Simulation summary

With r2SCAN, we obtain for Zn2SnO4 (P4122) with Ce on 6.25% of the Zn sites (1.5×10²¹ cm⁻³) (periodic array of neutral dopants, site beside 4 O, at the undoped r2SCAN lattice, site symmetry 2, no spin-orbit coupling) (remark: not checked against measurements) a Fermi level relative to the conduction band minimum of 1.308 eV.

With LAK on r2SCAN geometries, we obtain for GaSb (F-43m) with Sn on 3.12% of the Ga sites (5.5×10²⁰ cm⁻³) (periodic array of neutral dopants, at the undoped r2SCAN+rVV10 lattice, no spin-orbit coupling) (remark: not checked against measurements; the sampled k-points may miss some valleys) an EF relative to the CB edge (undoped host, equal number of excess electrons, jellium countercharge) of 0.462 eV.

Calculations on crystalline GaAlAs2 (P-4m2) with 6.8×10²⁰ cm⁻³ of Te impurities at 3.12% As-site occupancy (periodically doped ordered alloy, neutral impurities, r2SCAN cell parameters from before doping, excluding SOC) with HSE06 on r2SCAN geometries (remark: not checked against measurements) yield a rigid-band Fermi level above the CBM of the pristine host at the same electron density of 0.400 eV and a N(EF) of the undoped host with rigid bands filled to the same electron concentration of 4.9e+21 per eV per cm³.

Calculations on Cl_O-substituted α-Ga2O3 (R-3c) at an Cl fraction of 1.04% on the O site, 6.5×10²⁰ cm⁻³ (periodically repeated neutral dopants, lattice constants fixed at the undoped r2SCAN values, no SOC) with r2SCAN (remark: not checked against measurements) yield a Fermi level relative to the conduction band minimum of 0.880 eV.

Calculations on Zn2SnO4 (P4122) with Sb on 25% of the Sn sites (3.1×10²¹ cm⁻³) (periodic array of neutral dopants, at the undoped r2SCAN lattice, no spin-orbit coupling) with HSE06 on r2SCAN geometries (remark: not checked against measurements) yield a Fermi level relative to the conduction band minimum of 1.881 eV.

With TASK on r2SCAN geometries, we obtain for ZnO (space group P6_3mc) doped with 8.8×10²⁰ cm⁻³ of Ce replacing 2.08% of the Zn atoms (neutral dopants repeated periodically, r2SCAN lattice constants of the undoped host, site symmetry m (Cs), SOC neglected) (remark: not checked against measurements; another form is close in energy, and other methods may prefer it; the relaxation didn't fully converge) an EF relative to the CB edge (undoped host, equal number of excess electrons, jellium countercharge) of 0.987 eV.

With HSE06 on r2SCAN geometries, we obtain for ZnSe:Al (F-43m, [Al] = 1.4×10²¹ cm⁻³, 6.25% of the Zn sublattice) (periodically repeated neutral dopants, lattice constants fixed at the undoped r2SCAN values, no SOC) (remark: not checked against measurements; the sampled k-points may miss some valleys) a Fermi level relative to the conduction band minimum of 1.433 eV.

With HSE06 on r2SCAN geometries, we obtain for ZnTe:Al (F-43m, [Al] = 1.1×10²¹ cm⁻³, 6.25% of the Zn sublattice) (periodically repeated neutral impurity, at the pure host's r2SCAN+rVV10 lattice constants, SOC not included) (remark: not checked against measurements; the sampled k-points may miss some valleys) a Fermi level relative to the conduction band minimum of 0.688 eV.

Calculations on S-substituted InSb (F-43m, 6.25% S occupancy on the Sb site, 9.0×10²⁰ cm⁻³) (periodically repeated neutral impurity, at the pure host's r2SCAN+rVV10 lattice constants, SOC not included) with LAK on r2SCAN geometries (remark: not checked against measurements; the sampled k-points may miss some valleys) yield an EF relative to the CB edge (undoped host, equal number of excess electrons, jellium countercharge) of 0.996 eV.

Calculations on Zn2SnO4 (P4122) with W replacing 12.5% of the Zn atoms, i.e. 3.1×10²¹ W atoms per cm³ (r2SCAN cell dimensions of the dopant-free crystal, periodic neutral dopants on 6-coordinate sites with O ligands, local point group 2, spin-orbit effects excluded) with LAK on r2SCAN geometries (remark: not checked against measurements) yield an EF relative to the CB edge (undoped host, equal number of excess electrons, jellium countercharge) of 1.916 eV.

Calculations on InAlP2 in the P-4m2 structure with 12.5% Si occupancy of the Al sublattice (1.4×10²¹ cm⁻³) (periodically doped ordered alloy, neutral impurities, r2SCAN cell parameters from before doping, excluding SOC) with HSE06 on r2SCAN geometries (remark: not checked against measurements; the Fermi level is uncertain; the sampled k-points may miss some valleys) yield a Fermi level relative to the conduction band minimum of 0.355 eV.

With LAK on r2SCAN geometries, we obtain for GaN (space group P6_3mc) doped with 6.1×10²⁰ cm⁻³ of Zr replacing 1.39% of the Ga atoms (periodically repeated neutral dopants, lattice constants fixed at the undoped r2SCAN values, no SOC) (remark: not checked against measurements) a Fermi level relative to the conduction band minimum of 0.909 eV.

Calculations on Zn2SnO4 (P4122) with Hf replacing 6.25% of the Zn atoms, i.e. 1.5×10²¹ Hf atoms per cm³ (r2SCAN cell dimensions of the dopant-free crystal, periodic neutral dopants on 6-coordinate sites with O ligands, local point group 2, spin-orbit effects excluded) with r2SCAN (remark: not checked against measurements; another form is close in energy, and other methods may prefer it) yield an EF relative to the CB edge (undoped host, equal number of excess electrons, jellium countercharge) of 1.934 eV.

With HSE06 on r2SCAN geometries, we obtain for GaP:Sn (F-43m, [Sn] = 1.5×10²¹ cm⁻³, 6.25% of the Ga sublattice) (periodically repeated neutral dopants, lattice constants fixed at the undoped r2SCAN values, no SOC) (remark: not checked against measurements) a rigid-band Fermi level above the CBM of the pristine host at the same electron density of 0.336 eV and a N(EF) of the undoped host with rigid bands filled to the same electron concentration of 8.9e+21 per eV per cm³.

With TASK on r2SCAN geometries, we obtain for heavily Re-doped In2O3 (Ia-3) with 3.12% substitution on the In sublattice (9.5×10²⁰ cm⁻³) (r2SCAN cell dimensions of the dopant-free crystal, periodic neutral dopants on 6-coordinate sites with O ligands, local point group -3, spin-orbit effects excluded) (remark: not checked against measurements) a Fermi level relative to the conduction band minimum of 1.085 eV.

With LAK on r2SCAN geometries, we obtain for heavily Nb-doped In2O3 (Ia-3) with 1.56% substitution on the In sublattice (4.8×10²⁰ cm⁻³) (r2SCAN cell dimensions of the dopant-free crystal, periodic neutral dopants on 6-coordinate sites with O ligands, local point group 2, spin-orbit effects excluded) (remark: not checked against measurements; the Fermi level is uncertain) a Fermi level relative to the conduction band minimum of 1.144 eV.

Calculations on MgZnO2 (Pmc21) with H on 3.12% of the O sites (1.3×10²¹ cm⁻³) (ordered alloy, periodic array of neutral dopants, site beside 2 Mg and 2 Zn, at the undoped r2SCAN lattice, site symmetry m, no spin-orbit coupling) with TASK on r2SCAN geometries (remark: not checked against measurements; another form is close in energy, and other methods may prefer it) yield a rigid-band Fermi level above the CBM of the pristine host at the same electron density of 1.021 eV and a N(EF) of the undoped host with rigid bands filled to the same electron concentration of 2.3e+21 per eV per cm³.

With LAK on r2SCAN geometries, we obtain for AlAs:Se (F-43m, [Se] = 1.4×10²¹ cm⁻³, 6.25% of the As sublattice) (periodically repeated neutral dopants, lattice constants fixed at the undoped r2SCAN values, no SOC) (remark: not checked against measurements) an EF relative to the CB edge (undoped host, equal number of excess electrons, jellium countercharge) of 0.446 eV.

Calculations on BP:Sn (F-43m, [Sn] = 2.7×10²¹ cm⁻³, 6.25% of the B sublattice) (periodically repeated neutral dopants, lattice constants fixed at the undoped r2SCAN values, no SOC) with HSE06 on r2SCAN geometries (remark: not checked against measurements) yield a rigid-band Fermi level above the CBM of the pristine host at the same electron density of 0.476 eV and a N(EF) of the undoped host with rigid bands filled to the same electron concentration of 9.5e+21 per eV per cm³.

Calculations on AlSb (F-43m) with Te on 1.56% of the Sb sites (2.7×10²⁰ cm⁻³) (periodic array of neutral dopants, at the undoped r2SCAN+rVV10 lattice, no spin-orbit coupling) with LAK on r2SCAN geometries (remark: not checked against measurements) yield a Fermi level relative to the conduction band minimum of 0.109 eV.

Calculations on cubic SrTiO3 (Pm-3m) doped with Ta on 6.25% of the Ti sites (1.0×10²¹ cm⁻³) (periodically repeated neutral dopants, lattice constants fixed at the undoped r2SCAN values, no SOC) with TASK on r2SCAN geometries (remark: not checked against measurements; forms that distort the whole host were lower) yield a rigid-band Fermi level above the CBM of the pristine host at the same electron density of 0.137 eV and a N(EF) of the undoped host with rigid bands filled to the same electron concentration of 1.5e+22 per eV per cm³.

With r2SCAN, we obtain for ZnO (space group P6_3mc) doped with 5.9×10²⁰ cm⁻³ of La replacing 1.39% of the Zn atoms (periodically repeated neutral dopants, lattice constants fixed at the undoped r2SCAN values, no SOC) (remark: not checked against measurements) a rigid-band Fermi level above the CBM of the pristine host at the same electron density of 0.869 eV and a N(EF) of the undoped host with rigid bands filled to the same electron concentration of 1.4e+21 per eV per cm³.

With HSE06 on r2SCAN geometries, we obtain for Zn2SnO4 (P4122) with Al on 12.5% of the Zn sites (3.1×10²¹ cm⁻³) (periodic array of neutral dopants, site beside 6 O, at the undoped r2SCAN lattice, no spin-orbit coupling) (remark: not checked against measurements) an EF relative to the CB edge (undoped host, equal number of excess electrons, jellium countercharge) of 2.056 eV.

With HSE06 on r2SCAN geometries, we obtain for Sn-substituted BAs (F-43m, 1.56% Sn occupancy on the B site, 5.7×10²⁰ cm⁻³) (periodically repeated neutral dopants, lattice constants fixed at the undoped r2SCAN values, no SOC) (remark: not checked against measurements) a Fermi level relative to the conduction band minimum of 0.178 eV.

With r2SCAN, we obtain for anatase TiO2 (I41/amd) with H on 0.781% of the O sites (4.6×10²⁰ cm⁻³) (periodic array of neutral dopants, at the undoped r2SCAN lattice, no spin-orbit coupling) (remark: not checked against measurements) a Fermi level relative to the conduction band minimum of 0.203 eV.

With LAK on r2SCAN geometries, we obtain for heavily I-doped In2O3 (Ia-3) with 2.08% substitution on the O sublattice (9.5×10²⁰ cm⁻³) (periodically repeated neutral dopants, lattice constants fixed at the undoped r2SCAN values, no SOC) (remark: not checked against measurements) an EF relative to the CB edge (undoped host, equal number of excess electrons, jellium countercharge) of 1.174 eV.

With TASK on r2SCAN geometries, we obtain for fluorine-doped anatase TiO2 (I41/amd), 1.56% O-site substitution, 9.1×10²⁰ cm⁻³ (periodically repeated neutral dopants, lattice constants fixed at the undoped r2SCAN values, no SOC) (remark: not checked against measurements) an EF relative to the CB edge (undoped host, equal number of excess electrons, jellium countercharge) of 0.303 eV.

With r2SCAN, we obtain for cubic SrTiO3 (Pm-3m) with H on 1.23% of the O sites (6.2×10²⁰ cm⁻³) (periodic array of neutral dopants, at the undoped r2SCAN lattice, no spin-orbit coupling) (remark: not checked against measurements) an EF relative to the CB edge (undoped host, equal number of excess electrons, jellium countercharge) of 0.112 eV.

With HSE06 on r2SCAN geometries, we obtain for the 3C polytype of SiC (F-43m) with oxygen substituting for 3.12% of the carbon at a dopant density of 1.5×10²¹ cm⁻³ (periodic doping, neutral charge state, lattice vectors held at pristine r2SCAN values, 3m symmetry at the dopant, SOC off) (remark: not checked against measurements; another form is close in energy, and other methods may prefer it) an EF relative to the CB edge (undoped host, equal number of excess electrons, jellium countercharge) of 1.010 eV.

With LAK on r2SCAN geometries, we obtain for GaSb:Ge (F-43m, [Ge] = 1.1×10²¹ cm⁻³, 6.25% of the Ga sublattice) (periodically repeated neutral impurity, at the pure host's r2SCAN+rVV10 lattice constants, SOC not included) (remark: not checked against measurements; the sampled k-points may miss some valleys) an EF relative to the CB edge (undoped host, equal number of excess electrons, jellium countercharge) of 0.566 eV.

Calculations on cubic BN (F-43m) doped with Si on 3.12% of the B sites (2.7×10²¹ cm⁻³) (periodically repeated neutral dopants, lattice constants fixed at the undoped r2SCAN values, no SOC) with HSE06 on r2SCAN geometries (remark: not checked against measurements) yield an EF relative to the CB edge (undoped host, equal number of excess electrons, jellium countercharge) of 0.790 eV.

With LAK on r2SCAN geometries, we obtain for Zn2SnO4 (P4122) with Si replacing 6.25% of the Zn atoms, i.e. 1.5×10²¹ Si atoms per cm³ (r2SCAN cell dimensions of the dopant-free crystal, periodic neutral dopants on 4-coordinate sites with O ligands, local point group 2, spin-orbit effects excluded) (remark: not checked against measurements; another form is close in energy, and other methods may prefer it) an EF relative to the CB edge (undoped host, equal number of excess electrons, jellium countercharge) of 1.916 eV.